{"compound": "intermetallic Al5Sn", "space_group": "Cmmm", "method": "PET-OMAD-S (machine-learned potential)", "min. optical phonon freq. at Γ (imag. as negative) [cm⁻¹]": 37.29}
{"compound": "intermetallic MoPd3", "space_group": "R-3m", "system": "shear strain of +2.25% between the [1-100] and [11-20] directions", "method": "EAM (force field)", "min. optical phonon freq. at Γ (imag. as negative) [cm⁻¹]": 51.88}
{"compound": "strontium bismuth hafnium oxide (SrBi2HfO6)", "space_group": "R3", "method": "GGA-PBEsol", "electron band mass [m0]": 0.90}
{"compound": "rock-salt titanium(IV) carbide", "system": "under uniaxial strain of +0.5% in the [110] direction", "method": "GGA-PBEsol", "remark": "without LO-TO splitting", "highest Γ-point phonon frequency [cm⁻¹]": 543}
{"compound": "titanium molybdenum germanide (Ti3MoGe2)", "space_group": "P2/m", "method": "MACE-MPA-0 (machine-learned potential)", "V/N [Å³ per atom]": 15.4}
{"compound": "CaY3Pt4Zn2", "space_group": "C2", "system": "on the lattice of CaY3Pt4Cd2", "method": "HSE", "DOS near E_F (about ±0.2 eV) [states/eV per atom]": 0.422}
{"compound": "Ag2GeMoN4", "space_group": "I-4", "method": "SOGGA", "remark": "doubtful: the gap is so narrow that the bands may be inverted", "electron band mass [m0]": 0.66}
{"compound": "CdSn3TeSSe2", "space_group": "Amm2", "system": "on the lattice of CdZn3TeSSe2", "method": "MGGAC", "DOS near E_F (about ±0.2 eV) [states/eV per atom]": 0.353}